DFT results

Calculations on Cu on Zn's site next to Mg on Zn's site in wurtzite ZnO (P63mc) (charge 0, spin 1/2, about C1 symmetry) with r2SCAN on HSE06 geometries yield a N↑ − N↓ summed over all Cu atoms of 0.70 electrons, a N↑ − N↓ summed over all Mg atoms of 0.00 electrons, a N↑ − N↓ summed over all O atoms of 0.28 electrons and a N↑ − N↓ summed over all Zn atoms of 0.03 electrons.